At the r2SCAN+U+rVV10 level, NiPNO5 (space group Pmn21) shows a c-axis hole mass mh,c of 7.9 m_0 and an a-axis hole effective mass of 27 m_0.
At the r2SCAN+U level, monoclinic sodium cobalt platinum oxide (Na2CoPt2O6) (space group C2/m) shows an effective mass of holes at an angle of 16° to [10−1] of 4.0 m_0, a hole effective mass along the b axis of 7.2 m_0 and an effective mass of holes at an angle of 13° to [101] of 17 m_0.